DFT results

At the DFT-PBEsol level, Y3In2Ga2AlN8 (space group C222) shows an avg. distance from Ga to its 6 NNs of 2.296 Å.
At the DFT (LDA) level, Si substituting for C in Cr3TaCN3 (space group P3m1) (1 in 4) shows an energy of substitution of 2.54 eV.